Simulation summary

V6O7F5 [No. 6]; r2SCAN+U; occupation n_3d per V atom: 3.0; occupied V 3d band centre relative to E_F: -2.80 eV; occupation n_2p per O atom: 4.9; occupied O 2p band centre relative to E_F: -4.39 eV; occupation n_2p per F atom: 5.6; occupied F 2p band centre relative to E_F: -6.72 eV
BiCd2HfO6 [R3]; r2SCAN; magnetization M: 0.09 Bohr magnetons per atom
Ca2AlGe2 [No. 12]; r2SCAN; optical absorption per unit volume of a small spherical particle in water between 400 and 700 nm: 10 μm²/μm³; optical absorption per unit volume of a small spherical particle in water between 700 and 1350 nm: 4.6 μm²/μm³
orthorhombic CoTe2; r2SCAN; ρ × λ (worst axis): 36.6 ×10⁻¹⁶ Ω m²; spin polarisation of the current: 100 %
Ti2MnRh5 [No. 55]; r2SCAN; maximum local spin magnetic moment μ_spin within a sphere: 3.66 Bohr magnetons; total energy of the lowest non-AM ordering minus that of the lowest AM ordering: -35 meV per magnetic atom
C12H10N2NiO4 [No. 15]; r2SCAN+rVV10; rigidity modulus: 3.7 GPa; elastic modulus (E): 10.1 GPa; Poisson's ratio: 0.37; mass per unit volume: 1.60 g/cm3; bulk modulus −V(∂P/∂V): 12.1 GPa; universal elastic anisotropy (A_U): 4.7
Mg2VO2(BO3) [No. 55]; r2SCAN+U; maximum local spin magnetic moment μ_spin within a sphere: 1.52 Bohr magnetons; total energy of the lowest non-AM ordering minus that of the lowest AM ordering: -0.6 meV per magnetic atom
BiMnRhO6 [No. 102]; r2SCAN+U; ρ × λ (worst axis): 106 ×10⁻¹⁶ Ω m²; spin polarisation of the current: 100 %
MnCu12Zn3 [P4/mmm]; r2SCAN; formation enthalpy: -0.06 eV per atom
La2Ni2Pd [P4/mbm]; r2SCAN; DOS at the Fermi level: 0.63 per eV per atom
VNi3Pt12 [No. 123]; r2SCAN; volume: 14.4 Å³/atom
Y4SiAs2Se [No. 119]; HSE06; computed energy gap: 0.00 eV
MgAg2ZnIn [No. 156]; r2SCAN; distance between the nearest silver and indium atoms: 2.67 Å; distance between the nearest magnesium and silver atoms: 2.69 Å; distance between the nearest silver and zinc atoms: 2.72 Å
RbSbCl6 [No. 15]; r2SCAN+rVV10; computed energy gap: 2.51 eV
Ba4AsI2Cl [No. 10]; r2SCAN+rVV10; mean Ba Bader volume: 31.1 Å³; mean As Bader volume: 46.0 Å³; mean I Bader volume: 50.9 Å³; mean Cl Bader volume: 33.5 Å³
Cr2Rh6Pd [No. 12]; r2SCAN; DOS at the Fermi level: 0.92 per eV per atom
CaNb2O6 [No. 162]; r2SCAN+SOC; bandgap (r2SCAN, SOC included): 4.09 eV
BaLu2Te4 [No. 62]; r2SCAN+rVV10; mean Ba Bader volume: 28.2 Å³; mean Lu Bader volume: 15.9 Å³; mean Te Bader volume: 44.3 Å³
Sc6RuSb2 [No. 189]; r2SCAN; magnetization M: 0.07 Bohr magnetons per atom
Cs3HoY2S6 [No. 12]; r2SCAN+rVV10 shifted to the HSE06 gap; RI (λ = 589 nm, ⊥ ab plane): 2.22; refractive index along the a axis at 589 nm: 2.28; refractive index along the b axis at 589 nm: 2.28
Mg6Zn6In [No. 71]; r2SCAN; free-carrier plasma frequency: 6.94 eV; root-mean-square Fermi velocity: 9.92 ×10⁵ m/s; figure of merit ρ_0λ: 10.8 ×10⁻¹⁶ Ω m²; minimum plasma frequency: 6.55 eV; maximum Drude plasma frequency: 7.23 eV; ρλ product along the best axis: 10.0 ×10⁻¹⁶ Ω m²
Zr12TiIn3 [No. 123]; r2SCAN; occupation n_5p per In atom: 2.5; occupied In 5p band centre relative to E_F: -2.33 eV
CuTiVS4 [No. 51]; r2SCAN; occupation n_3d per Cu atom: 9.6; occupied Cu 3d band centre relative to E_F: -2.48 eV; occupation n_3d per Ti atom: 2.6; occupied Ti 3d band centre relative to E_F: -3.46 eV; occupation n_3d per V atom: 3.7; occupied V 3d band centre relative to E_F: -2.20 eV
Sr2ThZrN4 [No. 10]; HSE06; computed direct gap E_g^dir: 1.02 eV; computed band gap including spin-orbit coupling: 0.81 eV; computed smallest same-k valence-to-conduction gap with SOC: 0.81 eV